Calculations on tricarbonyl(trimethylenemethane)ruthenium adsorbed on a full inhibitor layer of pivalic acid (bound by tBuCOOH + OH* → C5H9O2* + H2O; 2.8 per nm²) on a-SiO2 with a surface OH coverage of 4.1 per nm² (1.45 nm² surface unit cell) with transition-state theory on HSE06-D3(BJ)//r²SCAN+rVV10 (remark: not checked against measurements; one patch of a glass that a learned potential made; the slab has a lower form; with estimated vibrations) yield an Arrhenius activation energy E_a,des for desorption of the intact molecule, T = 250 °C of 0.53 eV, a log10 of the first-order rate constant for molecular desorption in s⁻¹ at 150 °C of 11.3 and a log10 of the first-order rate constant for molecular desorption in s⁻¹ at 250 °C of 12.5.